formula	space group	case	functional	remark	isotropic ³¹P hyperfine coupling a [MHz]	axial ³¹P hyperfine coupling b (A∥ = a + 2b) [MHz]
zinc-blende gallium phosphide	-	substitutional gold impurity at the gallium site (AuGa), charge +1, spin 3/2, about Td symmetry, nucleus: P with 4 Ga at 2.36 Å, 9.74 Å from the atom with the most spin, mean of 12 alike	PBEsol on HSE06 geometries	the ground state is unsure; a mean over unlike nuclei or directions; not a gapped ground state in this method; the isotropic part lacks core polarization; in a test radical the isotropic part was over 25% off the all-electron value	3.44	1.15
zinc-blende InP	F-43m	O on P's site next to a vacancy of In, charge -1, spin 1/2, about Cs symmetry, nucleus: P with 3 In at 2.55 Å, with the most spin	DFT-HSE06	the isotropic part lacks core polarization	283	238